DFT results

Compound & Symmetry & Theory & Remark & ΔE$_{mix}$ vs. P63mc GaP and P63mc GaSb [meV per atom] \\
\hline
orthorhombic ordered GaSb$_{0.5}$P$_{0.5}$ & Pmc2$_1$ & r2SCAN+D3(BJ) & doubtful: it includes the strain energy of another functional's geometry & 50.95 \\